Calculated properties

## Ti2Zn2C in R-3m
DFT (PBEsol) results
resistivity times mean free path, ρλ (in the basal plane): 16.42 10⁻¹⁶ Ω m²
resistivity times mean free path, ρλ (along c): 27.71 10⁻¹⁶ Ω m²
Poisson's ratio (Hill average): 0.329
longitudinal speed of sound in a polycrystal: 5.536 km/s
transverse speed of sound in a polycrystal: 2.796 km/s
elastic Debye temperature: 390.3 K

## hexagonal TiAuAl in P-6m2
r2SCAN meta-GGA results
resistivity times mean free path, ρλ (in the basal plane): 18.45 10⁻¹⁶ Ω m²
resistivity times mean free path, ρλ (along c): 8.541 10⁻¹⁶ Ω m²

## tetragonal NiCu2 in I4/mmm
DFT (PBEsol) results
resistivity times mean free path, ρλ (in the basal plane): 6.108 10⁻¹⁶ Ω m²
resistivity times mean free path, ρλ (along c): 8.443 10⁻¹⁶ Ω m²

## tetragonal BaAl2Zn2 in I4/mmm
r2SCAN meta-GGA results
resistivity times mean free path, ρλ (in the basal plane): 11.85 10⁻¹⁶ Ω m²
resistivity times mean free path, ρλ (along c): 20.13 10⁻¹⁶ Ω m²
Poisson's ratio (Hill average): 0.208
longitudinal speed of sound in a polycrystal: 4.649 km/s
transverse speed of sound in a polycrystal: 2.821 km/s
elastic Debye temperature: 330.1 K

## tetragonal LaZrAs in P4/nmm
DFT (PBEsol) results
resistivity times mean free path, ρλ (in the basal plane): 22.61 10⁻¹⁶ Ω m²
resistivity times mean free path, ρλ (along c): 38.74 10⁻¹⁶ Ω m²
Poisson's ratio (Hill average): 0.346
longitudinal speed of sound in a polycrystal: 4.161 km/s
transverse speed of sound in a polycrystal: 2.018 km/s
elastic Debye temperature: 234.3 K

## trigonal Ba2Cu in P-3m1
r2SCAN meta-GGA results
resistivity times mean free path, ρλ (in the basal plane): 25.67 10⁻¹⁶ Ω m²
resistivity times mean free path, ρλ (along c): 21.63 10⁻¹⁶ Ω m²

## hexagonal rhodium in P63/mmc, +1% (0001) biaxial strain
DFT (PBEsol) results
resistivity times mean free path, ρλ (in the basal plane): 4.286 10⁻¹⁶ Ω m²
resistivity times mean free path, ρλ (along c): 3.556 10⁻¹⁶ Ω m²
energy relative to the unstrained cell: 5.092 meV/atom
mean in-plane stress, positive in tension: 5.580 GPa

## cubic copper in Fm-3m, ε_[001] = -1%, uniaxial
DFT (PBEsol) results
resistivity times mean free path, ρλ (in the basal plane): 6.486 10⁻¹⁶ Ω m²
resistivity times mean free path, ρλ (along c): 6.516 10⁻¹⁶ Ω m²
energy relative to the unstrained cell: 0.159 meV/atom
uniaxial stress, positive in tension: -0.572 GPa

## tetragonal Ti2RuCu in P4/mmm
r2SCAN meta-GGA results
resistivity times mean free path, ρλ (in the basal plane): 10.03 10⁻¹⁶ Ω m²
resistivity times mean free path, ρλ (along c): 8.149 10⁻¹⁶ Ω m²

## rhombohedral In3Se in R-3m
r2SCAN meta-GGA results
resistivity times mean free path, ρλ (in the basal plane): 15.93 10⁻¹⁶ Ω m²
resistivity times mean free path, ρλ (along c): 14.56 10⁻¹⁶ Ω m²

## trigonal Co2AlGa2 in P-3m1
DFT (PBEsol) results
resistivity times mean free path, ρλ (in the basal plane): 7.789 10⁻¹⁶ Ω m²
resistivity times mean free path, ρλ (along c): 9.642 10⁻¹⁶ Ω m²
Poisson's ratio (Hill average): 0.286
longitudinal speed of sound in a polycrystal: 5.992 km/s
transverse speed of sound in a polycrystal: 3.282 km/s
elastic Debye temperature: 460.6 K

## tetragonal ordered W0.5Mo0.5Rh in I4/mmm
r2SCAN meta-GGA results
resistivity times mean free path, ρλ (in the basal plane): 7.504 10⁻¹⁶ Ω m²
resistivity times mean free path, ρλ (along c): 8.265 10⁻¹⁶ Ω m²

## AgAs in P-3m1
r2SCAN meta-GGA results
resistivity times mean free path, ρλ (in the basal plane): 15.32 10⁻¹⁶ Ω m²
resistivity times mean free path, ρλ (along c): 13.77 10⁻¹⁶ Ω m²

## HfZnGa2 in P4/mmm
r2SCAN meta-GGA results
resistivity times mean free path, ρλ (in the basal plane): 13.31 10⁻¹⁶ Ω m²
resistivity times mean free path, ρλ (along c): 12.96 10⁻¹⁶ Ω m²

## trigonal La2Rh in P-3m1
SOGGA results
resistivity times mean free path, ρλ (in the basal plane): 16.21 10⁻¹⁶ Ω m²
resistivity times mean free path, ρλ (along c): 13.84 10⁻¹⁶ Ω m²

## tetragonal SrAgO2 in P4/mmm
r²SCAN+D3(BJ)-ATM results
resistivity times mean free path, ρλ (in the basal plane): 14.36 10⁻¹⁶ Ω m²
resistivity times mean free path, ρλ (along c): 736.6 10⁻¹⁶ Ω m²

## tetragonal PtLi2In in P4/mmm, lattice fixed to that of PtAu2In
DFT (PBEsol) results
resistivity times mean free path, ρλ (in the basal plane): 10.55 10⁻¹⁶ Ω m²
resistivity times mean free path, ρλ (along c): 12.27 10⁻¹⁶ Ω m²

## tetragonal YRu2GaSi in I4mm
DFT (PBEsol) results
resistivity times mean free path, ρλ (in the basal plane): 17.96 10⁻¹⁶ Ω m²
resistivity times mean free path, ρλ (along c): 84.82 10⁻¹⁶ Ω m²
Poisson's ratio (Hill average): 0.352
longitudinal speed of sound in a polycrystal: 5.193 km/s
transverse speed of sound in a polycrystal: 2.481 km/s
elastic Debye temperature: 323.8 K

## hexagonal SrRhP in P63/mmc
DFT (PBEsol) results
resistivity times mean free path, ρλ (in the basal plane): 6.216 10⁻¹⁶ Ω m²
Poisson's ratio (Hill average): 0.345
longitudinal speed of sound in a polycrystal: 4.807 km/s
transverse speed of sound in a polycrystal: 2.340 km/s
elastic Debye temperature: 284.2 K

## tetragonal RhPd in P4/mmm, lattice fixed to that of RhNi
r2SCAN meta-GGA results
resistivity times mean free path, ρλ (in the basal plane): 3.671 10⁻¹⁶ Ω m²
resistivity times mean free path, ρλ (along c): 3.440 10⁻¹⁶ Ω m²

## tetragonal Ta2W2Ti in I4mm
DFT (PBEsol) results
resistivity times mean free path, ρλ (in the basal plane): 4.806 10⁻¹⁶ Ω m²
resistivity times mean free path, ρλ (along c): 10.25 10⁻¹⁶ Ω m²
Poisson's ratio (Hill average): 0.375
longitudinal speed of sound in a polycrystal: 4.344 km/s
transverse speed of sound in a polycrystal: 1.944 km/s
elastic Debye temperature: 256.8 K

## rhombohedral Ti2PdN in R-3m
DFT (PBEsol) results
resistivity times mean free path, ρλ (in the basal plane): 10.05 10⁻¹⁶ Ω m²
Poisson's ratio (Hill average): 0.314
longitudinal speed of sound in a polycrystal: 6.642 km/s
transverse speed of sound in a polycrystal: 3.462 km/s
elastic Debye temperature: 498.0 K

## TiRh2Al3 in P4/mmm
DFT (PBEsol) results
resistivity times mean free path, ρλ (in the basal plane): 15.20 10⁻¹⁶ Ω m²
resistivity times mean free path, ρλ (along c): 19.06 10⁻¹⁶ Ω m²
Poisson's ratio (Hill average): 0.268
longitudinal speed of sound in a polycrystal: 6.596 km/s
transverse speed of sound in a polycrystal: 3.711 km/s
elastic Debye temperature: 509.4 K

## hexagonal Au2Pd3In in P-6m2
DFT (PBEsol) results
resistivity times mean free path, ρλ (in the basal plane): 6.586 10⁻¹⁶ Ω m²
resistivity times mean free path, ρλ (along c): 13.77 10⁻¹⁶ Ω m²
Poisson's ratio (Hill average): 0.423
longitudinal speed of sound in a polycrystal: 3.592 km/s
transverse speed of sound in a polycrystal: 1.313 km/s
elastic Debye temperature: 174.0 K